First-principles data

InGaZnO4 in the amorphous phase, O atom (bonded to 1 In and 2 Ga at 1.83 to 2.13 Å), melt-quench model no. 7, without defects by LAK on r2SCAN geometries (remark: such values missed their lab check; a learned potential made the glass) -> ¹⁷O quadrupole coupling constant (C_Q) 4.80 MHz